## monoclinic Pt4GeSi (space group C2/m), (010)-oriented surface, film 6.0 angstroms in thickness
PBE results
average DOS within approximately ±0.2 eV of the Fermi level: 0.344 states/eV per atom

## orthorhombic TiNiSi (space group Pnma), (010) surface, 5.4 Å film
PBE results
average DOS within approximately ±0.2 eV of the Fermi level: 1.274 states/eV per atom

## monoclinic WNbGe2Si2 (space group C2/m), (100)-oriented surface, film 16.3 angstroms in thickness
r2SCAN+rVV10 results
average DOS within approximately ±0.2 eV of the Fermi level: 0.421 states/eV per atom

## stage-1 LiC6
PBEsol results
average DOS within approximately ±0.2 eV of the Fermi level: 0.159 states/eV per atom

## tetragonal MnVC (space group I-4m2)
PW91 results
average DOS within approximately ±0.2 eV of the Fermi level: 0.828 states/eV per atom

## trigonal NiPtSi (space group P3m1)
RPBE results
average DOS within approximately ±0.2 eV of the Fermi level: 0.399 states/eV per atom

## L11 CuNi, (10-10)-oriented surface, film 5.7 angstroms in thickness
PBEsol results
average DOS within approximately ±0.2 eV of the Fermi level: 1.112 states/eV per atom
largest single-site spin moment (m_max): 0.618 μ_B

## tetragonal RuTaN (space group P4/nmm), (100)-oriented surface, film 4.5 angstroms in thickness
PBEsol results
average DOS within approximately ±0.2 eV of the Fermi level: 0.861 states/eV per atom

## orthorhombic NiCrTe2 (space group Imm2)
PBEsol results
average DOS within approximately ±0.2 eV of the Fermi level: 0.761 states/eV per atom
spin polarization near E_F: 12.42 %
largest single-site spin moment (m_max): 3.396 μ_B

## hcp Y (space group P63/mmc)
PBEsol results
average DOS within approximately ±0.2 eV of the Fermi level: 1.943 states/eV per atom
mean carrier speed at the Fermi energy: 2.592 10⁵ m/s

## NbBiCl (space group P3m1), sheet, 1 layer
PBE results
average DOS within approximately ±0.2 eV of the Fermi level: 0.547 states/eV per atom

## rhombohedral NiCo (space group R-3m), (10-10)-oriented surface, film 4.2 angstroms in thickness
AM05 results
average DOS within approximately ±0.2 eV of the Fermi level: 1.429 states/eV per atom
spin polarization near E_F: -78.21 %
largest single-site spin moment (m_max): 1.845 μ_B

## θ-Al2Cu (space group I4/mcm)
r2SCAN results
average DOS within approximately ±0.2 eV of the Fermi level: 0.317 states/eV per atom

## Sn3Si (space group I-42d), (110) surface, 11.2 Å film
rev-vdW-DF2 results
average DOS within approximately ±0.2 eV of the Fermi level: 0.385 states/eV per atom

## monoclinic Ni2GeSi (space group P21), (100)-oriented surface, film 18.2 angstroms in thickness
PBE results
average DOS within approximately ±0.2 eV of the Fermi level: 0.377 states/eV per atom

## RuPd2NiGe2 (space group P-4m2), (001) surface, 12.8 Å film
r2SCAN results
average DOS within approximately ±0.2 eV of the Fermi level: 0.819 states/eV per atom